Compound & Symmetry & System & Functional & Remark & ⁷³Ge isotropic HF parameter a [MHz] & Uniaxial part (A∥ − A$_{iso}$)/2 of the Ge-73 hyperfine tensor [MHz] \\
\hline
diamond-cubic germanium & Fd$\bar{3}$m, cubic & substitutional Al dopant adjacent to a substitutional S dopant, at the measured lattice, charge 0, spin 1/2, about C3v symmetry, nucleus: Ge with 4 Ge at 2.45 to 2.46 Å, 9.78 Å from the atom with the most spin, mean of 3 alike & hybrid DFT (HSE06) & the cell is far too small for this state; sensitive to the k-mesh; rough, as it's sensitive to the k-mesh; the isotropic part lacks core polarization & -5.72 & -0.09 \\
rutile germanium oxide & - & Hg incorporated on the Ge sublattice, charge -1, spin 1/2, about D2h symmetry, nucleus: Ge with 6 O at 1.85 to 1.90 Å, 3.45 Å from the atom with the most spin, mean of 4 alike & PBEsol on HSE06 geometries & the isotropic part lacks core polarization & -0.08 & -0.17 \\